| compound | symmetry | method | result |
|---|---|---|---|
| TaRhSi | Pnma | r2SCAN | r2SCAN plasma frequency 1.75 eV; r2SCAN resistivity of a square wire of width 8 nm at 300 K 96.4 uOhm cm; ρ_ph(77 K) from Ziman's formula with r2SCAN 7.41 uOhm cm; Drude mean free time of electrons at 300 K from the r2SCAN functional 28.8 fs; phonon-limited TCR at 300 K 0.379 % per K; ρ_max/ρ_min over crystal directions in r2SCAN 1.48 |
| HfZrC2 | P4/mmm | the bands' velocities (r2SCAN, with PBEsol's spin-orbit correction) | r2SCAN plasma frequency 3.17 eV |
| Ti₂AlC MAX phase | - | r2SCAN | r2SCAN plasma frequency 3.95 eV; r2SCAN resistivity of a square wire of width 8 nm at 300 K 16.8 uOhm cm; ρ_ph(77 K) from Ziman's formula with r2SCAN 0.66 uOhm cm; Drude mean free time of electrons at 300 K from the r2SCAN functional 28.1 fs; phonon-limited (1/ρ)(dρ/dT) at T = 300 K from r2SCAN 0.449 % per K; ρ_max/ρ_min over crystal directions in r2SCAN 3.95 |
| hexagonal Nb₄AlC₃ | P6₃/mmc | r2SCAN | r2SCAN plasma frequency 3.06 eV; r2SCAN resistivity of a square wire of width 8 nm at 300 K 53.2 uOhm cm; ρ_ph(77 K) from Ziman's formula with r2SCAN 4.05 uOhm cm; Drude mean free time of electrons at 300 K from the r2SCAN functional 12.3 fs; phonon-limited (1/ρ)(dρ/dT) at T = 300 K from r2SCAN 0.425 % per K; ρ_max/ρ_min over crystal directions in r2SCAN 2.46 |
| ZrRu3C | Pm-3m | r2SCAN | r2SCAN plasma frequency 4.18 eV; r2SCAN resistivity of a square wire of width 8 nm at 300 K 36.9 uOhm cm; electron-phonon resistivity at 77 K in the Ziman approximation 1.35 uOhm cm; Drude mean free time of electrons at 300 K from the r2SCAN functional 24.2 fs; phonon-limited (1/ρ)(dρ/dT) at T = 300 K from r2SCAN 0.380 % per K; ρ_max/ρ_min over crystal directions in r2SCAN 1.00 |
| monoclinic Ba₃Sn₂N₂ | P2₁/m | r2SCAN | r2SCAN plasma frequency 2.02 eV; r2SCAN resistivity of a square wire of width 8 nm at 300 K 27.8 uOhm cm; ρ_ph(77 K) from Ziman's formula with r2SCAN 9.58 uOhm cm; Drude mean free time of electrons at 300 K from the r2SCAN functional 21.3 fs; phonon-limited (1/ρ)(dρ/dT) at T = 300 K from r2SCAN 0.377 % per K; electrical resistivity anisotropy ratio (max/min) 46.69 |
| monoclinic CoPdAs₄ | P2/m | r2SCAN | r2SCAN plasma frequency 3.29 eV; r2SCAN resistivity of a square wire of width 8 nm at 300 K 41.9 uOhm cm; ρ_ph(77 K) from Ziman's formula with r2SCAN 5.93 uOhm cm; Drude mean free time of electrons at 300 K from the r2SCAN functional 11.9 fs; phonon-limited TCR at 300 K 0.364 % per K; ρ_max/ρ_min over crystal directions in r2SCAN 2.55 |
| Hf8N5 | P-4m2 | the bands' velocities (r2SCAN, with PBEsol's spin-orbit correction) | r2SCAN plasma frequency 3.27 eV |
| hexagonal LiNi₆Si₄ | P6̄m2 | r2SCAN | r2SCAN plasma frequency 3.32 eV; r2SCAN resistivity of a square wire of width 8 nm at 300 K 32.0 uOhm cm; ρ_ph(77 K) from Ziman's formula with r2SCAN 3.32 uOhm cm; Drude mean free time of electrons at 300 K from the r2SCAN functional 17.0 fs; phonon-limited (1/ρ)(dρ/dT) at T = 300 K from r2SCAN 0.384 % per K; electrical resistivity anisotropy ratio (max/min) 1.55 |
| rhombohedral Zr₃TaC₂N₂ | R3̄m | r2SCAN | r2SCAN plasma frequency 6.70 eV; r2SCAN resistivity of a square wire of width 8 nm at 300 K 29.9 uOhm cm; electron-phonon resistivity at 77 K in the Ziman approximation 1.86 uOhm cm; Drude mean free time of electrons at 300 K from the r2SCAN functional 5.8 fs; phonon-limited (1/ρ)(dρ/dT) at T = 300 K from r2SCAN 0.434 % per K; ρ_max/ρ_min over crystal directions in r2SCAN 1.09 |
| MgAg3 | I4/mmm | r2SCAN | r2SCAN plasma frequency 8.85 eV; r2SCAN resistivity of a square wire of width 8 nm at 300 K 12.5 uOhm cm; ρ_ph(77 K) from Ziman's formula with r2SCAN 0.55 uOhm cm; Drude mean free time of electrons at 300 K from the r2SCAN functional 21.2 fs; phonon-limited (1/ρ)(dρ/dT) at T = 300 K from r2SCAN 0.352 % per K; ρ_max/ρ_min over crystal directions in r2SCAN 1.06 |
| SrMgIn3 | I-4m2 | r2SCAN | r2SCAN plasma frequency 4.27 eV; r2SCAN resistivity of a square wire of width 8 nm at 300 K 36.6 uOhm cm; ρ_ph(77 K) from Ziman's formula with r2SCAN 4.02 uOhm cm; Drude mean free time of electrons at 300 K from the r2SCAN functional 14.1 fs; phonon-limited (1/ρ)(dρ/dT) at T = 300 K from r2SCAN 0.345 % per K; ρ_max/ρ_min over crystal directions in r2SCAN 2.17 |
| orthorhombic Pt₃Si | Pnma | r2SCAN | r2SCAN plasma frequency 2.86 eV; r2SCAN resistivity of a square wire of width 8 nm at 300 K 58.2 uOhm cm; electron-phonon resistivity at 77 K in the Ziman approximation 7.57 uOhm cm; Drude mean free time of electrons at 300 K from the r2SCAN functional 16.5 fs; phonon-limited (1/ρ)(dρ/dT) at T = 300 K from r2SCAN 0.348 % per K; ρ_max/ρ_min over crystal directions in r2SCAN 1.66 |
| BaRhCd | C2/m | r2SCAN | r2SCAN plasma frequency 2.20 eV; r2SCAN resistivity of a square wire of width 8 nm at 300 K 103.0 uOhm cm; ρ_ph(77 K) from Ziman's formula with r2SCAN 11.21 uOhm cm; τ_Drude(300 K) 19.3 fs; phonon-limited (1/ρ)(dρ/dT) at T = 300 K from r2SCAN 0.343 % per K; ρ_max/ρ_min over crystal directions in r2SCAN 1.80 |
| orthorhombic Pr₂Ir₃Si₅ | Ibam | r2SCAN | r2SCAN plasma frequency 2.47 eV; r2SCAN resistivity of a square wire of width 8 nm at 300 K 85.2 uOhm cm; ρ_ph(77 K) from Ziman's formula with r2SCAN 13.85 uOhm cm; Drude mean free time of electrons at 300 K from the r2SCAN functional 8.8 fs; phonon-limited (1/ρ)(dρ/dT) at T = 300 K from r2SCAN 0.374 % per K; ρ_max/ρ_min over crystal directions in r2SCAN 1.92 |
| ScRhH3 | Cmcm | r2SCAN | r2SCAN plasma frequency 3.84 eV; r2SCAN resistivity of a square wire of width 8 nm at 300 K 5.2 uOhm cm; ρ_ph(77 K) from Ziman's formula with r2SCAN 0.91 uOhm cm; Drude mean free time of electrons at 300 K from the r2SCAN functional 39.6 fs; phonon-limited TCR at 300 K 0.492 % per K; ρ_max/ρ_min over crystal directions in r2SCAN 79.28 |